Compound  Space group  Functional  Average volume per atom [Å³ per atom]
Al$_{3}$Pt$_{2}$  #164  PBEsol  16